Simulation summary

Q: What does r2SCAN+rVV10 give for RbKPdO2 [Imm2]?
A: The net moment is 0.00 μB per atom.

Q: What does PBE give for Ca$_4$N$_5$ [Pbam]?
A: The net moment is 0.00 μB per atom.

Q: What does r2SCAN give for Li$_2$OsO$_4$ [I4$_1$md]?
A: The net moment is 0.00 μB per atom.

Q: What does r2SCAN give for Li$_8$Ni$_2$Rh$_5$B$_4$ [Amm2]?
A: The net moment is 0.00 μB per atom.

Task: estimate the r2SCAN result for Cs3YF6 [P-1].
Answer: net moment 0.00 μB per atom

Q: What does PBE give for BaF$_2$ [P6$_3$/mmc]?
A: The net moment is 0.00 μB per atom.

Task: estimate the r2SCAN+rVV10 result for HgReCl$_6$ [R$\bar{3}$].
Answer: net moment 0.00 μB per atom

Task: estimate the r2SCAN+U+rVV10 result for Cs2KMnCl6 [I4/mmm] (remark: the magnetic order is undecided).
Answer: net moment 0.40 μB per atom